Calculated properties

Crystal & System & Theory & Remark & Vertical emission energy for radiative capture of an electron by the defect in charge state +2 [eV] & Vertical photoionisation energy for electron release from charge state +1 [eV] \\
\hline
m-HfO2 & v_O-Ca_Hf complex, O site in a shell of 3 Hf, mean radius 2.08 Å, charge states +2 and +1 with net moments of 0 μB and 1 μB respectively, the +1 state being metastable & HISS & one charge is never the lowest (negative U); such values missed their lab check & 0.81 & 3.34 \\